Computed values

PbIBr (lead bromoiodide) in Pnma, orthorhombic; HSE06; calculated least direct gap: 3.45 eV; calculated band gap with spin-orbit coupling: 2.49 eV; calculated least direct gap with spin-orbit coupling: 2.65 eV
CsRbAgP in Ama2, orthorhombic; HSE06; calculated least direct gap: 1.73 eV; calculated band gap with spin-orbit coupling: 1.73 eV
AuRhS$_2$ in R$\bar{3}$m, rhombohedral; HSE06; calculated least direct gap: 2.34 eV; calculated band gap with spin-orbit coupling: 1.53 eV; calculated least direct gap with spin-orbit coupling: 2.31 eV
C13H12AgN3S2 in P-1; r²SCAN+rVV10; calculated least direct gap: 2.66 eV
C12H32Cl2CuN4O8 in P-1; HSE06; calculated least direct gap: 4.72 eV
CuMnP$_2$Se$_6$ in C2, monoclinic; HSE06; calculated least direct gap: 0.37 eV
RaHgO$_2$ in R$\bar{3}$m, rhombohedral; HSE06; calculated least direct gap: 3.91 eV; calculated band gap with spin-orbit coupling: 3.51 eV; calculated least direct gap with spin-orbit coupling: 3.70 eV
KCaHoBr6 in P-31c; HSE06 (remark: 4f levels left out); calculated least direct gap: 5.84 eV
Cs$_5$S$_2$F in C2/c, monoclinic; HSE06; calculated least direct gap: 3.27 eV; calculated band gap with spin-orbit coupling: 3.27 eV
AlAtBr$_6$ in P2$_1$, monoclinic; r²SCAN+rVV10; calculated least direct gap: 2.05 eV; calculated band gap with spin-orbit coupling: 1.78 eV; calculated least direct gap with spin-orbit coupling: 1.82 eV
MgGaF$_5$ in Immm, orthorhombic; HSE06; calculated least direct gap: 8.07 eV; calculated band gap with spin-orbit coupling: 8.07 eV
ZnInAlTe$_2$Se$_2$ in C2, monoclinic; HSE06; calculated least direct gap: 1.88 eV; calculated band gap with spin-orbit coupling: 1.74 eV; calculated least direct gap with spin-orbit coupling: 1.74 eV